DFT results

At the rev-vdW-DF2 level, PtZnO2 (space group P4/nmm, tetragonal) ((001) biaxial strain, ε∥ = -2.25%, ε⊥ = 0) shows a computed band gap of 0.91 eV.